r²SCAN+rVV10 on r²SCAN geometries run on an extra Hf atom in hydrogenated amorphous silicon nitride (SiN:H) with 20% H, charge 0, mean over cells' lowest sites (remark: not checked against measurements; the glass is a bond-switching model; the glass settled further in some cells) finished: solution energy with respect to elemental bulk Hf = -1.06 eV, solution energy relative to a free Hf atom = -7.74 eV